Simulation summary

r2SCAN run on Fe3Co4Ga [P4/mmm] finished: formation energy = -0.2 eV per atom
r2SCAN+rVV10 run on TlTaS3 [Pnma] finished: density = 6.96 g/cm³, energy above competing phases = -36 meV/atom, cohesive energy = 4.94 eV/atom
r2SCAN run on Ca2FeH6 [Fm-3m] finished: bulk modulus = 64 GPa
r2SCAN run on ordered Hf0.8Ti0.2C(310) [I4/m] finished: surface energy = 1.8 J/m²